First-principles data

RuRhAl2 [P4/mmm, no. 123] / LDA (remark: doubtful: it includes the strain energy of another functional's geometry) / E_mix (ref. RhAl and RuAl, both Pm-3m): -41.84 meV/atom